First-principles data

crystal  symmetry  system  theory  remark  lattice thermal conductivity at 200 K [W/(m K)]  lattice thermal conductivity at 400 K [W/(m K)]  lattice thermal conductivity at 600 K [W/(m K)]
3C-silicon carbide  F-43m  interstitial B, N<sub>defect</sub> = 1e20 cm^-3, charge state +1, free-carrier scattering omitted  HSE06 (partly with r2SCAN force constants) + T-matrix and Boltzmann transport  the same calculation in r2SCAN missed its lab check on dopants that give free carriers; the defect's scattering is probably a little low; may not be converged in the phonon mesh; from a small supercell, whose images affect the defect strongly  511  235  159